| crystal | system | theory | remark | result |
|---|---|---|---|---|
| amorphous InGaZnO_x (In/Ga/Zn molar ratio 1/2/1) | In atom (bonded to 6 O; 3.55 Å from the defect) at interstitial H (charge -1; as a hydroxyl; nearest metals Zn at 2.5 Å, Zn at 2.5 Å, Ga at 2.6 Å, Ga at 2.6 Å and Ga at 2.9 Å) | DFT-r2SCAN | not checked against measurements; a learned potential made the glass; metals trap two of the electrons, and in HSE06 such forms are almost never as stable as charge +1; includes a lasting rearrangement of the glass; without the cell's charged background, about 0.2 eV higher per unit of positive charge; with the core hole its sign may differ | In 1s binding energy shift without final-state effects, relative to the In average in the defect-free film -0.25 eV; initial-state chemical shift of the In 1s XPS binding energy from the same atom's defect-free value 0.09 eV |
| amorphous InGaZnO_x (In/Ga/Zn molar ratio 2/3/1) | In atom (neighbours O at 2.08, 2.10, 2.11, 2.13 and 2.16 Å; nearest metal Ga at 2.88 Å), non-defective cell, melt-quench realization 8 | DFT-r2SCAN | not checked against measurements; a learned potential made the glass | In 1s binding energy shift without final-state effects, relative to the In average in the defect-free film -0.33 eV |